formula & case & method & remark & result \\
\hline
InAlP2 (P-4m2) with Ge on 6.25% of the P sites (1.4×10²¹ cm⁻³) & ordered alloy, periodic array of neutral dopants, at the undoped r2SCAN lattice, no spin-orbit coupling & LAK on r2SCAN geometries & not checked against measurements; its carriers are neither clearly free nor bound; the valence band edge is ill-defined & minority-spin VB edge shift (doped − undoped), lowest split level -0.275 eV; minority-spin spectral weight carried by the lowest level arising from the splitting of the valence band maximum (VBM) 24 %; energy shift on doping of the second-lowest component of the split valence band maximum in the minority-spin channel 0.243 eV; minority-spin spectral weight of the second-lowest level of the split valence band edge 41 %; shift on doping of the third-lowest level into which the valence band edge splits, minority spin 0.841 eV; spectral weight of the third-lowest level into which the valence band edge splits, minority spin 24 % \\
V_Ga near the interface of pseudomorphic Al$_{0.25}$Ga$_{0.75}$N on GaN(0001) & 1.0 Å into the GaN from interface 1, the Ga face, (0001), of GaN against Al0.25Ga0.75N, at a site bonded to 4 N & HISS & one site in one model; a metastable level in HSE06; the defect moves or rebonds away from this site; a broken-symmetry spin state; the same calculation in HSE06 missed its lab check & Fermi level position above the GaN VBM where the stable charge state changes between +2 and +1 0.25 eV \\